Computed values

Within r²SCAN, YbLuGa4 in No. 44 is found to have a D_calc of 8.92 g/cm^3, a formation energy with respect to competing phases of 39 meV/atom, a crystal binding energy relative to isolated atoms of 3.56 eV/atom and a Fermi-level density of states of 0.65 per eV per atom.